We ran one-shot HSE06 on r2SCAN+rVV10 orbitals and geometries on a substrate-free Hf0.5Zr0.5O2 film 4 cation layers thick, cut parallel to the (001) plane of the tetragonal P42/nmc crystal (clean slab, Hf and Zr on alternating planes, indexed to a 3.6 × 3.6 × 5.2 Å bulk cell) (remark: not checked against measurements; it may have no barrier to the lower form; only metastable; the k-mesh can miss a band edge) and found that its bulk-referenced electron affinity (average of the two surfaces) is 2.76 eV.
We ran HSE06 on r2SCAN+rVV10 geometries on a substrate-free HfO2 film 8 cation layers thick, cut parallel to the (112) plane of the tetragonal P42/nmc crystal (3 O replaced with 3 NH per face per 36 Å² surface unit cell, indices based on a 3.6 × 3.6 × 5.2 Å unit cell) (remark: not checked against measurements; sensitive to the arrangement of H; the k-mesh can miss a band edge) and found that its bulk-referenced electron affinity (average of the two surfaces) is -0.13 eV.